PdAuO2 (space group R-3m) was studied in GGA-PBEsol, where its resistivity times mean free path, ρλ (in the basal plane) equals 9.762 10⁻¹⁶ Ω m² and its resistivity times mean free path, ρλ (along c) equals 17.92 10⁻¹⁶ Ω m². intermetallic CuRh2 (space group P-3m1) was studied in r²SCAN, where its resistivity times mean free path, ρλ (in the basal plane) equals 5.408 10⁻¹⁶ Ω m² and its resistivity times mean free path, ρλ (along c) equals 6.678 10⁻¹⁶ Ω m².